crystal; system; method; remark; average distance from La to its nearest neighbors [Å]; minimum nearest-neighbor bond length d_min of La [Å]; largest distance from La to a nearest neighbor [Å]; displacement of the La atom from its ideal lattice site [Å]; average nearest-neighbor distance of the replaced atom in the undoped crystal [Å]
ZnO (hexagonal, P63mc) with 6.25% La occupancy on the Zn site (2.6×10²¹ cm⁻³); ordered neutral dopants, r2SCAN lattice parameters of the pristine host, site symmetry 3m; r2SCAN; not checked against measurements; 2.230; 2.215; 2.275; 0.05; 1.973